Computed values

With DFT (PBEsol), we obtain for a random distribution of silicon vacancies in scandium monosilicide [Cmcm, orthorhombic] (defect concentration 12% on the Si sublattice, 6.2 per 100 sites overall, FM starting configuration) (remark: from only two cells; relaxed without spin) a shortest Si–Si distance of 2.38 angstrom, a smallest separation between any silicon atom and its nearest scandium neighbour of 2.67 angstrom and a shortest Sc–Sc distance of 3.22 angstrom.